When BaSrCu₂ [P4/mmm, #123] (lattice parameters set to BaSrZn₂ values) is calculated with r²SCAN, the average distance from each atom to its closest neighbor is 3.398 Å and the average of the 14 shortest interatomic distances from the Cu site is 3.681 Å.
We ran r²SCAN on RhCo₇ [Fm-3m, #225] (lattice parameters set to RhCu₇ values) and found that its average distance from each atom to its closest neighbor is 2.557 Å and its average of the 12 shortest interatomic distances from the Co site is 2.557 Å.
When NbWO₅ [Amm2, #38] (lattice parameters set to RuWO₅ values) is calculated with r²SCAN, the average distance from each atom to its closest neighbor is 1.895 Å and the average of the 6 shortest interatomic distances from the Nb site is 1.985 Å.
When Be₂Zn₃S₄Se [I-4m2, #119] ([100], [001] shear strain component = +1.2%) is calculated with r²SCAN, the average distance from each atom to its closest neighbor is 2.243 Å, the shortest center-to-vertex distance in the Be coordination polyhedron is 2.155 Å and the d_max from Be to its first coordination shell is 2.253 Å.
When aluminum vanadate (AlVO₄) [Cmcm, #63] (lattice parameters set to ScVO₄ values) is calculated with r²SCAN, the average distance from each atom to its closest neighbor is 1.751 Å and the average of the 6 shortest interatomic distances from the Al site is 2.035 Å.
When Ga₃NP₂ [P6₃mc, #186] (lattice parameters set to Al₃NP₂ values) is calculated with r²SCAN, the average distance from each atom to its closest neighbor is 2.144 Å and the mean distance between the Ga site and its first-shell neighbors is 2.209 Å.
When Au₂ZnGeS₄ [I-42m, #121] (lattice parameters set to Ag₂ZnGeS₄ values) is calculated with r²SCAN, the average distance from each atom to its closest neighbor is 2.342 Å and the average of the 4 shortest interatomic distances from the Au site is 2.523 Å.
When InGa3Te3S [P3m1] (+2% biaxial strain in the (0001) plane, other dimensions held) is calculated with r²SCAN+D3(BJ), the average distance from each atom to its closest neighbor is 2.585 Å, the shortest center-to-vertex distance in the S coordination polyhedron is 2.582 Å and the d_max from S to its first coordination shell is 2.582 Å.
We ran r²SCAN on MoPdZn2 [P4/mmm] (on the lattice of NbPdZn2) and found that its average distance from each atom to its closest neighbor is 2.673 Å and its average of the 12 shortest interatomic distances from the Mo site is 2.824 Å.
We ran r²SCAN on Sc₂ZnIn [Fm-3m, #225] (lattice parameters set to Sc₂ZnAl values) and found that its average distance from each atom to its closest neighbor is 2.908 Å and its average of the 8 shortest interatomic distances from the In site is 2.908 Å.
When Ga4AlSb5 [Imm2] (+4.5% shear strain between [001] and [010]) is calculated with r²SCAN, the average distance from each atom to its closest neighbor is 2.635 Å, the shortest center-to-vertex distance in the Sb coordination polyhedron is 2.630 Å and the d_max from Sb to its first coordination shell is 2.700 Å.
When Ta4Mo [R-3m] (+2.25% uniaxial strain along [11-20], other dimensions held) is calculated with r²SCAN, the average distance from each atom to its closest neighbor is 2.773 Å, the shortest center-to-vertex distance in the Ta coordination polyhedron is 2.747 Å and the d_max from Ta to its first coordination shell is 3.281 Å.
We ran r²SCAN on ScNiGe [P6₃mc, #186] (lattice parameters set to ScNiSn values) and found that its average distance from each atom to its closest neighbor is 2.649 Å and its average of the 10 shortest interatomic distances from the Ge site is 2.858 Å.
We ran r²SCAN on InGa5P6 [P31m] (on the lattice of InGa5As6) and found that its average distance from each atom to its closest neighbor is 2.464 Å and its average of the 4 shortest interatomic distances from the P site is 2.487 Å.
When Ga₆PAs₅ [P-4m2, #115] (lattice parameters set to Al₆PAs₅ values) is calculated with r²SCAN, the average distance from each atom to its closest neighbor is 2.439 Å and the average of the 4 shortest interatomic distances from the Ga site is 2.444 Å.
We ran r²SCAN on Ga4P3As [P-43m] (on the lattice of Ga4P3Sb) and found that its average distance from each atom to its closest neighbor is 2.428 Å and its average of the 4 shortest interatomic distances from the As site is 2.475 Å.
When K₃TaO₈ [I-42m, #121] (lattice parameters set to Rb₃TaO₈ values) is calculated with PBEsol, the average distance from each atom to its closest neighbor is 1.870 Å and the mean distance between the K site and its first-shell neighbors is 3.033 Å.
When stannite Cu₂CdSiTe₄ ([100] axis strained by -3%, remaining dimensions unchanged) is calculated with HSE06, the average distance from each atom to its closest neighbor is 2.569 Å, the shortest center-to-vertex distance in the Cu coordination polyhedron is 2.567 Å and the d_max from Cu to its first coordination shell is 2.568 Å.
We ran r²SCAN on Zr₂Nb₂CN [P3m1, #156] (lattice parameters set to Ta₂Nb₂CN values) and found that its average distance from each atom to its closest neighbor is 2.172 Å and its average of the 3 shortest interatomic distances from the Zr site is 2.231 Å.
When CaPdBi2O6 [R3] (on the lattice of SrPdBi2O6) is calculated with r²SCAN, the average distance from each atom to its closest neighbor is 2.105 Å and the average of the 6 shortest interatomic distances from the Ca site is 2.337 Å.
We ran r²SCAN on Ti₄SiSn [C2/m, #12] (lattice parameters set to Ti₄AlSn values) and found that its average distance from each atom to its closest neighbor is 2.790 Å and its average of the 12 shortest interatomic distances from the Si site is 2.883 Å.
When CdIn₄P₄Se [R3m, #160] ([1-100], [11-20] shear strain component = +2.4%) is calculated with HSE06, the average distance from each atom to its closest neighbor is 2.548 Å, the shortest center-to-vertex distance in the P coordination polyhedron is 2.516 Å and the d_max from P to its first coordination shell is 2.577 Å.
When LaCuS₂ [P3m1, #156] ([0001], [1-100] shear strain component = +1.5%) is calculated with HSE06, the average distance from each atom to its closest neighbor is 2.478 Å, the shortest center-to-vertex distance in the La coordination polyhedron is 2.802 Å and the d_max from La to its first coordination shell is 2.951 Å.
We ran PBEsol on hexagonal gallium(III) sulfide (+2% biaxial strain in (11-20), no Poisson relaxation) (remark: doubtful) and found that its average distance from each atom to its closest neighbor is 2.257 Å and its shortest center-to-vertex distance in the Ga coordination polyhedron is 2.208 Å.
When BaTiV₂O₈ [P-3m1, #164] (lattice parameters set to BaHfV₂O₈ values) is calculated with HSE06, the average distance from each atom to its closest neighbor is 1.820 Å and the average of the 6 shortest interatomic distances from the Ti site is 1.959 Å.
When α-bismuth selenide ([0001] axis strained by -4.5%, remaining dimensions unchanged) is calculated with r²SCAN+D3(BJ), the average distance from each atom to its closest neighbor is 2.883 Å, the shortest center-to-vertex distance in the Bi coordination polyhedron is 2.841 Å and the d_max from Bi to its first coordination shell is 3.050 Å.
We ran r²SCAN on Ta₂GaB [R3m, #160] (lattice parameters set to Ta₂GaC values) and found that its average distance from each atom to its closest neighbor is 2.338 Å and its average of the 6 shortest interatomic distances from the B site is 2.190 Å.
We ran r²SCAN on SrCuSn [P63/mmc] (on the lattice of SrCuGe) and found that its average distance from each atom to its closest neighbor is 2.721 Å and its average of the 3 shortest interatomic distances from the Sn site is 2.405 Å.
We ran r²SCAN on tungsten disilicide (WSi₂) [P6₄22, #181] (lattice parameters set to MnSi₂ values) and found that its average distance from each atom to its closest neighbor is 2.456 Å and its average of the 10 shortest interatomic distances from the W site is 2.486 Å.
We ran r²SCAN on YAlO3 [Pnma] (-2.4% biaxial strain in the (001) plane, other dimensions held) and found that its average distance from each atom to its closest neighbor is 1.940 Å, its shortest center-to-vertex distance in the Y coordination polyhedron is 2.233 Å and its d_max from Y to its first coordination shell is 2.540 Å.
When Ga₂TaAsO₈ [Cmmm, #65] (-3.6% biaxial strain in (010), no Poisson relaxation) is calculated with r²SCAN, the average distance from each atom to its closest neighbor is 1.833 Å, the shortest center-to-vertex distance in the As coordination polyhedron is 1.770 Å and the d_max from As to its first coordination shell is 1.831 Å.
When Ba₄Cu [Pm-3m, #221] (lattice parameters set to Ba₄Pt values) is calculated with r²SCAN, the average distance from each atom to its closest neighbor is 3.452 Å and the average of the 6 shortest interatomic distances from the Cu site is 3.188 Å.